First-principles data

tetragonal NbCoNiAl [P4/nmm] / DFT (r2SCAN) (remark: doubtful) / V/N 13.2 Å³/atom
tetragonal U2RhCd8 [P4/mmm] / OFR2 (remark: doubtful: it includes the strain energy of another functional's geometry) / formation energy per atom 0.20 eV atom⁻¹
rhombohedral Ba2SrLu4O9 [R32], at 10 gigapascals / DFT (PBEsol) / hole conductivity effective mass (directional harmonic mean) 0.998 m_e
TiNb3W3Al [R3], +1.5% uniaxial strain along [11-20] / r2SCAN+D3(BJ) / theoretical energy band gap 0.00 eV